DFT results

AlCl3 + GeH2 → Al(GeH2Cl)Cl2 (insertion, gas phase)
functional: ωB97X-D3(BJ)
remark: the bond is only partly broken in the product
r_Al–Cl (broken bond, product geometry): 2.29 Å
Al–Cl Mayer bond order in the product (broken bond): 0.69
r(Al–Ge) for the bond formed in the product: 2.41 Å
Al–Ge Mayer bond order in the product (new bond): 0.78
r(Ge–Cl) for the bond formed in the product: 2.40 Å
Ge–Cl Mayer bond order in the product (new bond): 0.56

Hf0.5Zr0.5O2 in the polar orthorhombic phase (space group Pca2_1, No. 29) with uncompensated V_O on 3.12% of O sites, coherently strained (001) film, -2% biaxial, disorder represented by one Hf16Zr16O62 quasirandom cell, single ferroelectric domain, 1-axis long, 3-axis parallel to the fluorite-referenced polarization
functional: LDA
remark: not checked against measurements
clamped-film piezoelectric coefficient d33,f along the film normal: -3.78 pm/V

tungsten carbide WC (P-6m2), WC prototype, fully relaxed shear in the (0001)[2-1-10] slip system
functional: r2SCAN
remark: past the first instability in r2SCAN
energy increase ΔE relative to the unsheared crystal at 17.5% shear strain: 280.1 meV per atom
energy increase ΔE relative to the unsheared crystal at 21% shear strain: 380.8 meV per atom
energy increase ΔE relative to the unsheared crystal at 24.5% shear strain: 484.9 meV per atom
energy increase ΔE relative to the unsheared crystal at 26.2% shear strain: 536.6 meV per atom
energy increase ΔE relative to the unsheared crystal at 28% shear strain: 584.8 meV per atom

amorphous In-Ga-Zn oxide (In:Ga:Zn = 2:3:1), Zn atom (bonded to 4 O; to 5 O without the defect; 2.26 Å from the defect) at an O vacancy with one H 6.0 Å away (charge -1; as H on metal; the missing O was bonded to 1 In and 2 Ga; the metals nearest to the vacant site are In at 2.0 Å, Zn at 2.3 Å, Ga at 2.5 Å, Ga at 3.0 Å and In at 3.1 Å)
functional: LAK on r²SCAN geometries
remark: such values missed their lab check; a learned potential made the glass; it may ionize in a larger cell; metals trap two of the electrons, and in HSE06 such forms are almost never as stable as charge +1
nuclear quadrupole coupling constant C_Q of ⁶⁷Zn: 17.4 MHz